HSE gives As on Si's site next to Se on Si's site in diamond cubic Si (space group Fd-3m) (charge 0, spin 1/2, about C3v symmetry, nucleus: As with 3 Si at 2.38 Å, part of the defect, 4.05 Å from the atom with the most spin) (remark: probably depends on the cell's size; rough, as it's sensitive to the k-mesh; the isotropic part lacks core polarization; in a test radical the isotropic part was over 25% off the all-electron value) an arsenic-75 hyperfine tensor eigenvalue with the smallest absolute value of 69.0 MHz, an intermediate-magnitude principal value of the ⁷⁵As hyperfine tensor of 69.0 MHz and a largest-magnitude principal value of the ⁷⁵As hyperfine tensor of 70.8 MHz.

HSE predicts that the As_Ga–Sn_Ga center in zincblende gallium arsenide (charge 0, spin 1/2, about Cs symmetry, nucleus: As with 3 Ga at 2.44 to 2.45 Å and 1 As at 2.51 Å, 2.51 Å from the atom with the most spin) (remark: the isotropic part lacks core polarization; in a test radical the isotropic part was over 25% off the all-electron value) has an arsenic-75 hyperfine tensor eigenvalue with the smallest absolute value of 67.3 MHz, an intermediate-magnitude principal value of the ⁷⁵As hyperfine tensor of 67.4 MHz and a largest-magnitude principal value of the ⁷⁵As hyperfine tensor of 167 MHz.